Relaxed structures from a DFT study of the reaction SnH3* → SnH2* + H* (decomposition of an adsorbed fragment; the group's H moves to a surface Si atom that is three or more bonds from its site, and its Sn atom bonds to a surface Si atom that is two bonds from its site) at the two atoms of one dimer (Si-SnH3 and Si-H) on otherwise clean Si0.5Ge0.5(001)-2×1, strained to the lattice of Si (−2.0%)

They can include metastable forms and reference structures, such as a clean host or a free molecule. Learned potentials proposed many of the starting structures, and made any amorphous part.

A slab (Ge55H36Si57Sn), relaxed in r2SCAN+rVV10 with the first 64 atoms held:
149
Lattice="15.3748 0 0 0 15.3748 0 0 0 25" pbc="T T F"
H 1.922 0.803 6.033
H 5.766 0.766 6
H 9.609 0.803 6.033
H 13.453 0.766 6
H 1.922 3.04 6.033
H 9.609 3.04 6.033
H 5.766 3.078 6
H 13.453 3.078 6
H 1.922 4.647 6.033
H 5.766 4.647 6.033
H 9.609 4.61 6
H 13.453 4.61 6
H 1.922 6.884 6.033
H 5.766 6.884 6.033
H 9.609 6.921 6
H 13.453 6.921 6
H 1.922 8.453 6
H 5.766 8.453 6
H 9.609 8.453 6
H 13.453 8.491 6.033
H 13.453 10.728 6.033
H 1.922 10.765 6
H 5.766 10.765 6
H 9.609 10.765 6
H 1.922 12.335 6.033
H 5.766 12.335 6.033
H 9.609 12.297 6
H 13.453 12.335 6.033
H 1.922 14.571 6.033
H 5.766 14.571 6.033
H 9.609 14.609 6
H 13.453 14.571 6.033
Si 1.922 1.922 7.018
Ge 5.766 1.922 7.018
Si 9.609 1.922 7.018
Ge 13.453 1.922 7.018
Si 1.922 5.766 7.018
Si 5.766 5.766 7.018
Ge 9.609 5.766 7.018
Ge 13.453 5.766 7.018
Ge 1.922 9.609 7.018
Ge 5.766 9.609 7.018
Ge 9.609 9.609 7.018
Si 13.453 9.609 7.018
Si 1.922 13.453 7.018
Si 5.766 13.453 7.018
Ge 9.609 13.453 7.018
Si 13.453 13.453 7.018
Si 0 1.922 8.424
Ge 3.844 1.922 8.424
Si 7.687 1.922 8.424
Ge 11.531 1.922 8.424
Ge 0 5.766 8.424
Si 3.844 5.766 8.424
Ge 7.687 5.766 8.424
Ge 11.531 5.766 8.424
Ge 0 9.609 8.424
Si 3.844 9.609 8.424
Si 7.687 9.609 8.424
Si 11.531 9.609 8.424
Ge 0 13.453 8.424
Ge 3.844 13.453 8.424
Si 7.687 13.453 8.424
Si 11.531 13.453 8.424
Si 7.675 0 9.792
Si 15.32 0.028 9.811
Ge 7.646 3.819 9.838
Si 11.559 3.846 9.842
Ge 15.312 3.814 9.846
Si 3.877 3.871 9.795
Si 0.002 7.687 9.809
Ge 3.854 7.683 9.815
Ge 7.676 7.709 9.848
Ge 11.572 7.707 9.822
Ge 3.864 11.505 9.829
Si 7.695 11.532 9.77
Si 11.564 11.545 9.765
Si 15.367 11.535 9.825
Ge 11.542 15.338 9.873
Ge 3.837 15.372 9.881
Si 1.894 7.713 11.131
Si 9.644 7.689 11.144
Si 1.906 11.495 11.139
Si 9.635 11.561 11.063
Si 1.846 0.026 11.151
Ge 1.952 3.813 11.153
Ge 9.615 3.815 11.202
Si 9.551 15.335 11.179
Si 13.475 0.007 11.302
Si 13.41 3.817 11.302
Ge 5.727 3.862 11.332
Ge 5.751 7.677 11.349
Ge 13.509 7.716 11.287
Ge 5.82 11.525 11.275
Ge 13.456 11.571 11.274
Ge 5.804 15.37 11.325
Si 9.689 9.642 12.346
Si 1.914 1.892 12.536
Si 9.583 1.858 12.538
Ge 1.952 5.796 12.516
Si 1.969 9.602 12.482
Ge 1.896 13.443 12.498
Si 9.574 13.403 12.51
Ge 9.561 5.806 12.588
Si 13.43 1.921 12.692
Ge 13.474 5.749 12.742
Si 13.505 9.641 12.698
Si 13.47 13.495 12.734
Ge 5.716 1.923 12.813
Ge 5.756 9.627 12.785
Ge 5.776 13.43 12.809
Ge 5.772 5.765 12.871
Si 7.914 9.623 13.798
Ge 11.477 9.621 13.939
Si 0.108 9.614 13.959
Ge 11.43 13.572 14.02
Ge 0.026 1.844 14.056
Ge 11.453 1.836 14.052
Si 3.687 2.022 14.09
Si 0.09 5.826 14.064
Si 3.707 9.684 14.059
Si 3.734 13.303 14.078
Si 7.796 13.344 14.116
Si 0.037 13.574 14.082
Ge 7.768 2.007 14.153
Ge 3.721 5.71 14.178
Ge 11.483 5.838 14.152
Ge 7.788 5.753 14.279
Si 0.997 11.597 14.788
Si 0.993 3.844 14.851
Si 10.523 3.836 14.887
Ge 2.857 15.337 14.892
Si 8.726 15.347 14.878
Si 0.768 7.749 15.208
Si 3.16 7.753 15.28
Si 10.785 7.801 15.299
Si 8.393 7.885 15.298
Si 8.42 11.375 15.275
Ge 10.862 11.551 15.272
Ge 3.263 11.501 15.648
Ge 3.246 3.798 15.726
Ge 0.474 15.363 15.701
Ge 11.009 15.373 15.699
Ge 8.29 3.825 15.817
H 3.623 7.818 16.698
H 11.38 7.88 16.665
H 5.84 9.663 17.141
Sn 7.56 9.656 17.084
H 8.165 9.692 18.693
